Simulation summary

Compound & Space group & Functional & Crystal density [g/cm^3] & Energy relative to the most stable decomposition products [meV atom⁻¹] & Cohesive energy of the solid [eV/atom] \\
\hline
BaCuAs & P63/mmc & r2SCAN+rVV10 & 6.18 & -43 & 4.05 \\